DFT results

[HSE06 ΔSCF on r²SCAN+rVV10 geometries] clean bixbyite In2O3(111) surface, surface In atom (bonded to 5 O, and to O of the adsorbate; 0.9 Å below the adsorbate-free surface's top heavy atom) beside intact adsorbed EtOH, coverage 0.56 per nm² (remark: its calibration, in a metal, may not carry over): In 3d5/2 core-level binding energy (CLBE, from the surface's pre-adsorption vacuum level, aligned to one measured peak) = 449.30 eV